Computed values

Calculations on CaClF (P4/nmm, tetragonal) (-1.5% biaxial strain in the (001) plane) with PBEsol0 yield a computed minimum direct band gap of 7.788 eV.
With PBE, we obtain for In3GaAl2N6 (P3m1) (+1.6% uniaxial strain along [11-20], other dimensions held) a computed minimum direct band gap of 0.314 eV.
Calculations on AlGaN4Sc2 (P3m1, trigonal) (-3% biaxial strain in the (0001) plane) with GW (G0W0@PBEsol) yield a computed minimum direct band gap of 4.167 eV.
Calculations on O6Sn2TiZr (P4mm, tetragonal) with GW (G0W0@PBEsol) yield a computed minimum direct band gap of 3.262 eV.
Calculations on cubic strontium zirconium trioxide (Pm-3m, cubic) with GW (G0W0@PBE) yield a computed minimum direct band gap of 5.229 eV.
With HSE06@PBE, we obtain for MoO6W (Amm2, orthorhombic) (-1.6% biaxial strain in the (001) plane) a computed minimum direct band gap of 3.200 eV.
With rev-vdW-DF2, we obtain for GeO2Sn (P4mm, tetragonal) a computed minimum direct band gap of 2.002 eV.
With HSE06@PBE, we obtain for LaNb2O8Y (C2, monoclinic) a computed minimum direct band gap of 5.729 eV.